DFT results

* PbBaBr4 (space group C2/c): HSE06 theoretical band gap Eg 4.2 eV
* Zn4RbSbAs2 (space group P4mm): r2SCAN formation energy -0.3 eV/atom
* GaKGe2Se6 (space group P1): r²SCAN+rVV10 formation energy -0.7 eV/atom
* huntite CaMg3C4O12: PBE formation energy -2.1 eV/atom; vs measured: formation enthalpy = -4529.6 kJ/mol, or -2.3473 eV/atom (huntite, 298.15 K)
* GdCs9Te6 (space group I-4): PBE theoretical direct band gap 1.27 eV
* CoKSi2O6 (space group C2/c): r2SCAN maximum on-site magnetic moment 2.96 μB, μ0M 0.00 T, energy gain of the FM state over the most stable alternative spin configuration -40 meV per magnetic atom
* ZrZnF6 (space group P-31c): PBE average volume per atom 15 Å3/atom
* VSr2I6 (space group R-3): PBE mass density 3.87 g/cm³, energy relative to the most stable decomposition products 31 meV/atom, energy of cohesion 3.12 eV/atom
* CuMn3Ge4O12 (space group Immm): r2SCAN maximum on-site magnetic moment 4.23 μB, μ0M 0.24 T
* chalcopyrite CdGeAs2: r²SCAN+rVV10 mass density 5.58 g/cm³, energy relative to the most stable decomposition products -15 meV/atom, energy of cohesion 3.01 eV/atom; vs measured: density = 5.6 g/cm³ (crystalline state)
* VO (space group P63/mmc): r2SCAN maximum on-site magnetic moment 1.72 μB, μ0M 0.00 T, energy gain of the FM state over the most stable alternative spin configuration -283 meV per magnetic atom
* Cu3Mn3As2N (space group P-62m): r2SCAN maximum on-site magnetic moment 3.68 μB, μ0M 0.00 T, absolute value of the spin polarization at EF 0.0 %, energy gain of the FM state over the most stable alternative spin configuration -183.7 meV per magnetic atom